Calculations on the reaction H2* → 2 H* on Ru(0001) precovered with 1.3 PhEt per nm² (1.59 nm² cell, PhEt: ethylbenzene) with rev-vdW-DF2 (remark: this method missed its lab check on clean surfaces' barriers; the clean surface's cell may differ in width) yield an ETS(covered) − ETS(clean), both relative to the gas phase of 0.07 eV.
With RPBE//rev-vdW-DF2, we obtain for the reaction MoCp(CO)2(NO)* → Mo(cyclo[CCHCHCHCH])(CO)2(NO)* + H* on Mo(110) precovered with 1.7 (Cp) per nm² (1.75 nm² of surface per periodic cell) (remark: the barrier may be too high, as the path starts above the reactants' lowest state; the clean surface's value is doubtful) an ETS(covered) − ETS(clean), both relative to the gas phase of 0.59 eV.